clean adatom-bearing Si(111)-2×2, band of the scissor of SiH2 bonded to C and Si (one mode per cell) at the reacting site after the step SiH3CH3(g) → SiH2CH3* + H* (at an adatom and the nearest rest atom (bare Si and bare Si)), simulation cell of 1.5 nm² by r²SCAN+rVV10 (remark: not checked against measurements; the product may have lower forms) -> per-cell infrared absorption intensity for light polarized normal to the surface 2.1 km/mol